The reaction O-H* + O-SiH2Me* → (O)2SiHMe* + H2 (later ligand exchange; following O-H* + SiH3Me → O-SiH2Me* + H2; the grafted Si is bonded to one O of the surface) on amorphous SiO2 with 4.1 OH/nm² (1.45 nm² cell) was studied in transition-state theory on RPBE//r2SCAN+rVV10 (remark: r2SCAN+rVV10 missed its lab check on barriers; one patch of a glass that a learned potential made), where its log10(k/s⁻¹) at 100 °C equals -5.5, its log10(k/s⁻¹) at 200 °C equals -1.9, its log10(k/s⁻¹) at 300 °C equals 0.4 and its log10(k/s⁻¹) at 400 °C equals 2.1.